At the PBE level, MoTaC2 (space group P4/mmm) (remark: without LO-TO splitting) shows a highest phonon wavenumber at q = 0 (without LO–TO splitting) of 591 cm^-1.
At the HSE06@PBE level, GaInSSe (space group R3m) (uniaxial strain ε = -3% along [11-20]) shows a calculated E_g^dir of 1.820 eV.
At the PET-OMat-S (machine-learned potential) level, SmTe (space group P63/mmc) (initially NiAs-type) shows a formation enthalpy of -1.39 eV per atom.
At the HSE06 level, CuGdYO4 (space group Cmcm) shows a net magnetization of 1.00 μ_B/atom.
At the LDA level, Al3Ga5As4Sb4 (space group Cm) shows a unit-cell parameter a of 28.10 angstrom, a b-axis length of 4.126 angstrom, a unit-cell edge length c of 7.147 angstrom, a D_calc of 5.040 g cm⁻³, a nearest-neighbor distance averaged over all atoms of 2.495 angstrom and a ∠(a, c) of the conventional cell of 104.7 deg.
At the r2SCAN level, V2TiHfO8 (space group P2) (P = 3 GPa) shows a net magnetization of 0.17 μ_B/atom.
According to PBEsol, Zn3Cd4MgO8 (space group Pm) (uniaxial strain ε = -2.4% along [001]) (remark: doubtful: the gap is so narrow that the bands may be inverted) has an orientationally averaged effective hole mass (harmonic average) of 0.235 m_0.
According to PBEsol, Ga3InCu4O8 (space group P-3m1) has a unit-cell parameter a of 3.050 angstrom, a unit-cell edge length c of 22.96 angstrom, a D_calc of 6.340 g cm⁻³, a nearest-neighbor distance averaged over all atoms of 1.887 angstrom, a shortest O nearest-neighbour distance of 1.830 angstrom and a maximum first-shell bond length around oxygen of 2.016 angstrom.
According to PET-MAD-S 1.6 (machine-learned potential), argutite (GeO2) (P = 4.5 GPa) has a minimum optical phonon frequency ω_min at the Γ point (imaginary modes negative) of 162.9 cm^-1.
According to PBE, Ti3NbSi2Ge2 (space group Pm) (biaxially strained by +1.5% in the (001) plane) has a volume per atom of 16.0 Å³/atom.
At the PBEsol level, AlNbTiC (space group P-6m2) (uniaxial strain ε = +2% along [0001]) shows a density of states within about 0.2 eV of the Fermi energy of 0.343 states/eV per atom, a strain energy E_s of 4.171 meV/atom and a stress along the uniaxial loading direction (positive for tension) of 4.801 GPa.
At the PBEsol level, NbScPb2O6 (space group Amm2) shows a D_calc of 7.884 g cm⁻³, a nearest-neighbor distance averaged over all atoms of 2.033 angstrom, a unit-cell parameter a of 8.031 angstrom, a b-axis length of 5.782 angstrom, a unit-cell edge length c of 5.880 angstrom and a mean bond length between the Sc site and its 6 nearest neighbours of 2.088 angstrom.